DFT results

1. fluorine-terminated m-ZrO2(-111) with a F surface density of 18.0 nm⁻², reaction Zr* + 4 F* + 4 Htfac(g) → Zr vacancy + Zr(tfac)4(g) + 4 HF(g) (tfac = trifluoroacetylacetonate) at a top Zr atom (originally bonded to 6 F; already out on the surface, 6.4 Å from its lattice site), on a reconstructed surface, cell area 1.33 nm²: rev-vdW-DF2//r2SCAN+rVV10 (remark: r2SCAN+rVV10 missed its lab check on which materials etch; the surface has many rebuilt forms, and lower ones may exist; the surface is metastable, as it has a lower form) overall reaction energy per removed atom 2.14 eV
2. monoclinic HfO2, Zr–N complex (Zr_Hf–N_i), charge 0, spin 1/2, about C1 symmetry, nucleus: Hf with 7 O at 2.07 to 2.29 Å and 1 N at 2.21 Å, 2.21 Å from the atom with the most spin: DFT-HSE06 (remark: this charge is never the stable one) net spin within the atom's Voronoi cell -0.008 electrons, d-orbital spin population in the atom's PAW sphere -0.008 electrons
3. decomposition of surface-bound CH3OH to surface-bound CH3O and H on Ru(0001) with 5.9 coadsorbed CO per nm², supercell area of 1.02 nm²: harmonic transition-state theory on optB88-vdW//rev-vdW-DF2 (remark: the same calculation in rev-vdW-DF2 missed its lab check on clean surfaces' barriers; any barrier to entering the layer is left out) log10 of the reactive sticking coefficient at 300 °C, neglecting site blocking by the layer -2.3
4. intergranular diffusion of Cl along the Σ5 (310)[001] symmetrical tilt boundary in fcc Rh: DFT-PBEsol (remark: the same calculation in r2SCAN missed its lab check) migration energy of the substitutional chlorine–rhodium vacancy complex along [001] 1.41 eV, migration energy of the substitutional chlorine–rhodium vacancy complex along [1-30] 1.39 eV, Cl interstitial(cy) migration barrier along [1-30] 1.14 eV
5. gaseous CrCpF⁺, cation of: (cyclopentadienyl)fluorochromium: ωB97M-V//ωB97X-D3(BJ) multiplicity of the most stable spin state 4
6. α-Al2O3, C–Cl complex (C_Al–Cl_O), charge +1, spin 1/2, about C1 symmetry, nucleus: Cl with 3 Al at 2.13 to 2.27 Å and 1 C at 2.39 Å, part of the defect, 2.39 Å from the atom with the most spin: DD-PBE0 on HSE06 geometries net spin within the atom's Voronoi cell 0.051 electrons
7. the gas-phase dissociative ionization e⁻ + TeH(OtBu) → Te(OtBu) + H⁺ + 2 e⁻: r2SCAN-D4//ωB97X-D3(BJ) (remark: not checked against measurements) thermodynamic threshold energy at 0 K 16.14 eV
8. a-InGaZnO4 surface at a coverage of 6.9 OH/nm², band of the bend of OH bonded to In and Zr (the highest in wavenumber of 3 such; one mode per cell) at the reacting site after the step O-ZrCl3* + H2O → O-ZrCl2(OH)* + HCl (earlier: ZrCl4 binds at O-H and loses Cl as HCl), 1.2 nm² surface cell: r2SCAN+rVV10 (remark: not checked against measurements; one small patch, and a learned potential made the glass; other bonds also changed, which the equation doesn't show; the product may have lower forms) per-cell infrared absorption intensity for light polarized normal to the surface 13 km/mol